Computed values

According to PBEsol ΔSCF on r²SCAN+rVV10 geometries, an O atom (in CO2; bonded to C, and to 2 Hf of the surface) of reacted CO2 (turned into CH2NO2 (with NH2 from the slab, on Hf)) on amino-functionalized (001) facet of monoclinic-phase HfO$_2$, carrying 3.8 NH$_2$ bridges and 3.8 OH bridges per nm² (coverage 0.95 × 10¹⁴ cm⁻²) (remark: its lab check passed, but had no case like this; the surface is metastable, as it has a lower form; other products may be lower) has a core-level O 1s binding energy (from the vacuum level of the adsorbate-free surface, calibrated to one measured line) of 536.86 eV and a core-level O 1s binding-energy shift (relative to the substrate's own line) of 2.05 eV.